Computed values

| compound | symmetry | system | method | remark | result |
|---|---|---|---|---|---|
| O-precovered Ru(0001) (0.25 ML, hcp sites, 2×2) | - | C atom (in C11H13Hf; bonded to 3 H and Hf) of reacted HfCp2Me2 (split into C11H13Hf (on O) and CH3 (on Ru)), adsorbed at a surface density of 0.99 × 10¹⁴ per cm² | r2SCAN+rVV10 | other products may be lower | d_min(C–H) 1.09 Å; longest C–H bond 1.10 Å; C–Hf bond length 2.27 Å; height h above the top non-H atom of the adsorbate-free slab 2.0 Å |
| Al2O3/SiO2 on Si(001) | - | Al atom (bonded to 4 O at 1.74 to 1.79 Å; 4.3 Å into the amorphous Al2O3 from the SiO2/Al2O3 interface nearest the channel's upper face) in a stack | r2SCAN ΔSCF on HSE06 geometries | atoms' shifts narrowly missed their lab check; one small model of the interface; a final state kept from drawing electrons into an empty level; the frozen core made Al's shifts 12% off in test molecules | Al 2p binding energy shift relative to the average inside the amorphous Al2O3 -0.08 eV |
| rutile cell of 8 TiO2 formula units in which silicon replaces 1 of the titanium atoms | - | epitaxial (110) film fully strained on a SnO2 substrate, P1 phase, parent rutile axes a ≤ b | DFT (PBEsol) | the same calculation in PBEsol on the r2SCAN+rVV10 structure missed its lab check; for one orientation of the dopants | high-frequency dielectric constant along a 5.83; high-frequency dielectric constant along b 5.74; optical dielectric constant along the c axis 6.26 |
| a-InGaZnO4 model prepared by cooling at 3 K/ps | - | O atom (bonded to 1 In, 2 Ga and 1 Zn; 2.99 Å from the defect) at an O vacancy holding one H (charge +1; as H on metal; the missing O was bonded to 3 Ga; nearest metals Ga at 1.6 Å, Ga at 2.1 Å, Ga at 2.7 Å, Ga at 2.8 Å and In at 3.3 Å) | r2SCAN meta-GGA | not checked against measurements; a learned potential made the glass; includes a lasting rearrangement of the glass; without the cell's charged background, about 0.2 eV higher per unit of positive charge; with the core hole its sign may differ | O 1s BE shift (initial state only) vs. mean O BE of the defect-free film -0.15 eV; ΔE_B(O 1s, initial state) with respect to the same site in the defect-free cell -0.08 eV |
| a-HfO2/a-Al2O3 stack | - | O atom (bonded to 3 Hf at 2.06 to 2.22 Å; 3.3 Å from the defect's centre; 2.6 Å into the amorphous HfO2 from the interface) at an O vacancy (charge +2; 0.3 Å into the amorphous Al2O3 from the interface) in a stack | r2SCAN ΔSCF on HSE06 geometries | atoms' shifts narrowly missed their lab check; one small model of the interface; includes a wider rearrangement of the stack; atoms move off their sites; the defect has rebonded away from its first site; not converged with the cell's size | oxygen 1s binding energy minus its average over the interior of the amorphous HfO2 lacking the defect 0.82 eV |
| O2(ads) → 2 O(ads) on Ir(111) covered with 1.9 CH2CHCH2 nm⁻² | - | 1.03 nm² surface supercell | RPBE//rev-vdW-DF2 | any barrier to entering the layer is left out | E_TS relative to the gas-phase reactant -0.80 eV |
| F at the Σ9 symmetric tilt grain boundary with [1-10] tilt axis and (221) habit plane in fcc Cu | - | most stable site, solute coverage of 1 atom per 0.77 nm² | r2SCAN meta-GGA | - | closest F-Cu separation at the solute atom 2.03 Å; Bader charge of the F solute -0.76 e; V_Vor(F solute) 12.5 Å³ |
| orthorhombic germanium selenide | - | Hf atom occupying a Ge lattice site | HSE06 hybrid DFT | a further charge may be stable | maximum stable charge state, q_max 2 e; lowest value of q among the stable charge states 0.00 e |
| GeF + OH dissociation channel of the isolated GeF(OH) molecule | - | - | r2SCAN-D4//ωB97X-D3(BJ) | not checked against measurements | BDE at 0 K 4.56 eV |
| tetragonal Ru2Al3 | No. 139 | one F atom captured by the Al monovacancy, minimum-energy V_Al site, local environment of F: 4 Al, 1 Ru | RPBE on rescaled r2SCAN geometries | not checked against measurements | vacancy trapping energy of interstitial fluorine neglecting zero-point energy (positive when trapping is favorable) 1.65 eV; zero-point-corrected vacancy binding energy E_bind of interstitial F (ZPE from r2SCAN, positive when binding is favorable) 1.67 eV |
| a-In–Ga–Zn–O with cation ratio In:Ga:Zn = 1:1:2 | - | O atom (bonded to 2 Ga and 1 Zn; 2.57 Å from the defect) at an O vacancy holding one H (charge -1; as H on metal; the missing O was bonded to 1 Ga and 2 Zn; nearest metals Ga at 1.8 Å, Zn at 2.0 Å, Zn at 2.6 Å, Zn at 3.2 Å and Zn at 3.7 Å) | r2SCAN meta-GGA | not checked against measurements; a learned potential made the glass; it may ionize in a larger cell; metals trap two of the electrons, and in HSE06 such forms are almost never as stable as charge +1; includes a lasting rearrangement of the glass; without the cell's charged background, about 0.2 eV higher per unit of positive charge; with the core hole its sign may differ | O 1s BE shift (initial state only) vs. mean O BE of the defect-free film 0.32 eV; ΔE_B(O 1s, initial state) with respect to the same site in the defect-free cell 0.26 eV |
| polar o-Hf0.5Zr0.5O2 with 9.38% of the cations replaced by Co and 4.69% of the O sites left vacant as compensation | - | fully relaxed, single Zr15Hf14Co3O61 SQS | HSE06 on r2SCAN+rVV10 geometries | not checked against measurements | calculated bandgap energy (counting any defect levels) 3.77 eV |
| AlN(10-10) + 2.2 Cl/nm² (adsorbed on the bare surface) | - | surface unit cell of 0.93 nm² | r2SCAN+rVV10 | - | E_HOMO of the slab's top half (vs. vacuum level) -6.11 eV; E_LUMO − E_vac for the upper half of the slab -3.37 eV |
| wurtzite GaN with Be on 8.33% of the cation sites and O on 8.33% of the anion sites | - | stress-free, one quasi-random Ga44Be4N44O4 cell, uniform polarization reversal through the layered hexagonal structure | r2SCAN meta-GGA | not checked against measurements | polarization switching barrier 440.4 meV per formula unit; E_reversed − E_initial (dopants fixed in place) 1.8 meV per formula unit; half the switched polarization along c 132.6 μC cm⁻² |
| H2O* + I* → HI* + OH* on Ru/Si-terminated CsCl-type RuSi(110) | - | - | rev-vdW-DF2 | - | transition-state O–H bond length for the bond being broken 1.74 Å; H-I bond length in the transition state (forming bond) 1.73 Å; TS imaginary mode frequency with a frozen slab (absolute value) 82 1/cm; q_Bader(ads) at the TS -0.63 e; ΔE_ZPE‡ for the forward reaction -0.14 eV |
| SiH4 adsorbate on monoclinic ZrO2(001) bearing 7.5 bridging F per nm² from fluorination | - | non-dissociative adsorption, θ = 0.93 nm⁻² | RPBE-D3//r2SCAN+rVV10 | not checked against measurements | adsorption energy, negative when adsorption is favourable -0.33 eV |
| polar o-ZrO2 with 3.12% of the cations replaced by Ca and 1.56% of the O sites left vacant as compensation | - | (111) growth plane, +3% biaxial strain, disorder represented by a single quasi-random Zr31CaO63 supercell | r2SCAN+rVV10 | - | Z*(Ca), mean 2.53 e; Z*(Zr), mean 5.34 e; Z*(O), mean -2.67 e |
| Ga dangling bond back-bonded to three N atoms near the interface of Si3N4 on the polar faces of Al0.25Ga0.75N | - | interface 1: metal-face Al0.25Ga0.75N(0001)/Si3N4, 0.6 Å into Al0.25Ga0.75N | HISS | one site in one model; a metastable level in HSE06; the same calculation in HSE06 failed its lab check on Si and SiC | thermodynamic charge transition level ε(+1/0) referenced to the Al0.25Ga0.75N valence band maximum 3.38 eV |
| gaseous NH2I | - | name: iodoamine | ωB97M-V without VV10//ωB97X-D3(BJ) | - | molecular dipole moment 1.50 D |
| a-HfO2 slab with 6.7 surface OH per nm² | - | reaction MoCl5 → MoCl4* + Cl* at a full inhibitor layer of (dimethylamino)trimethylsilane (bound by SiMe3(NMe2) + H* → SiC3H9* + C2H7N; 2.5 per nm²), less one molecule per cell,, surface cell area 1.19 nm², p = 10 Pa | transition-state theory on HSE06-D3(BJ)//r2SCAN+rVV10 | not checked against measurements; its electronic state is in doubt; one patch of a glass that a learned potential made; the product can fall back, so it assumes a further step that takes 1 s; with estimated vibrations | log10 of the net rate per site in s⁻¹ at 250 °C, for this reaction in the absence of competing ones -11.7; log10 of the net rate per site in s⁻¹ at 400 °C, for this reaction in the absence of competing ones -8.8; log10 of the net rate per site in s⁻¹ at 550 °C, for this reaction in the absence of competing ones -7.1 |
| H_Si in NiSi2(111) (Si termination, depth 3.0 Å) | - | H sits at the side of the vacancy, whose formation is included | RPBE on rescaled rev-vdW-DF2 geometries | the same calculation in rev-vdW-DF2 missed its lab check on pure metals | substitution energy (H taken from gaseous ½ H2, Si returned to solid Si) 1.08 eV; segregation energy relative to the equivalent site 4.6 Å below the surface (negative if this site is favored) -0.05 eV |
| reaction of [NbO(OH)3(H2O)2] with NH2OH in water to give [NbO(NH2OH)(OH)3(H2O)] and H2O | - | ligand, in any protonation state: hydroxylamine | ωB97M-V/C-PCM//B3LYP-D4 with no outer waters | not checked against measurements, and ωB97M-V/SMD's mean absolute error on binding constants is 8.1 log units | common logarithm of the reaction equilibrium constant at 25 °C 2.2 |
| NH4⁺-assisted cleavage by F⁻ of the Si–O bond in a SiF3-OSi(OH)3 cluster representing SiO2 in water | - | 1 M pre-complexed etchant, +3 explicit H2O, associative route | LC-ωPBE-D3(BJ)/SMD//B3LYP-D4 | this method missed its lab check; the change with temperature is unreliable | log10 of the reaction rate per bond in 1/s from the Eyring equation at 80 °C with the preassociated etchant complex at 1 M 7.2 |
| fifth transition state in the aqueous cleavage of the Si-N bond of Si(NH2)3-NH2 (a cluster model of silicon nitride) by water (helped by H2PO4⁻) | - | 3 further explicit waters, etchant at 1 mol/L, associative path; at this point: 2 H transfers | B3LYP-D4/C-PCM | - | silicon–nitrogen separation along the bond to the leaving group 1.875 Å; magnitude of the imaginary wavenumber 931 1/cm |